Computed values

Formula, Space group, System, Theory, Remark, Formation energy per atom [eV per atom]
BiHgBaCs, F4̄3m, -, TPSS, -, -0.57
Y₄SeTe₂, R3̄m, -, r2SCAN+D3(BJ)-ATM, -, -1.46
ordered GaTe₀.₆₂₅Se₀.₃₇₅, Pm, "Pm site ordering, fraction of unlike pairs = 47%", r2SCAN+D3(BJ), -, -0.50
AlGa₅As₄Sb₂, P3m1, -, r2SCAN-L, doubtful: it includes the strain energy of another functional's geometry, -0.33
Mg₃PN₃, P6₃/mmc, -, PET-OMAD-S+D3(BJ) (machine-learned potential), -, -0.54
WHf₂S₂Se₄, Cm, -, r2SCAN+D3(BJ), doubtful: it includes the strain energy of another functional's geometry, -1.19
YSe, F4̄3m, -, SCAN, -, -1.57
ordered YSn₀.₇₅Si₁.₂₅, C2, -, HSE06, -, -0.43
MoRu8, I4/mmm, -, HSE06, doubtful: it includes the strain energy of another functional's geometry, 0.13
TiWTe₄, Cmm2, -, rev-vdW-DF2, -, -0.28
ZrHfS₂Se₂, P2/m, -, SevenNet-0 (machine-learned potential), doubtful: it includes the strain energy of another functional's geometry, -1.43
Ta5Sb, P-62m, -, r2SCAN, -, 0.19
Ga₈Pt₃Pd, Pm3̄m, -, r2SCAN, -, -0.59
MgCo4Zn3, P4/mmm, -, rVV10, -, 0.06
Hf₃Cu₂Si₄, C2/m, -, r2SCAN, -, -0.56
B7N3As2Sb2, R3m, -, PET-MAD-S 1.6 (machine-learned potential), -, 0.39
Al₃Cd₄AgBa₂, P4̄m2, -, optPBE-vdW, -, -0.25
Al6AsSb5, Pmm2, -, SCAN, doubtful: it includes the strain energy of another functional's geometry, -0.26
PtSnZrTe₆, Cm, -, MACE-MPA-0 (machine-learned potential), -, -0.46
LuRu2BP, Cmcm, -, MACE-MPA-0 (machine-learned potential), -, -0.70
Pd₄Au₃, I4/mmm, -, PET-OMat-S (machine-learned potential), -, -0.05
CdNi₄Y, F4̄3m, -, LDA, doubtful: it includes the strain energy of another functional's geometry, -0.36
Ga₂MnMo₃C₂, P3m1, -, PBEsol, -, -0.20
RuAlTa, Pmma, -, HSE06, -, -0.42
Al₃PtW₂, R3̄m, -, r2SCAN+SOC, -, -0.32
CH₂As₄, P1, -, rev-vdW-DF2, -, 0.38
Ca₄K₄AsP₃, P1̄, -, PBEsol, -, -0.81
Ga₃ZnCo₄, P4/mmm, -, HSE06, -, -0.01
Mn₃MoSe₄, P4̄3m, -, MACE-MPA-0 (machine-learned potential), -, -0.32
IrBaRb₂O₄, P4̄m2, -, SevenNet-0 (machine-learned potential), -, -1.53
Sn₂Se₃, R3̄m, -, HSE06, doubtful: it includes the strain energy of another functional's geometry, -0.35
SnZn₄SiO₈, P3m1, -, PBEsol, -, -1.63